DFT results

Sc2MnAl3 (R-3m)
functional: r²SCAN
volume: 18 Å³ per atom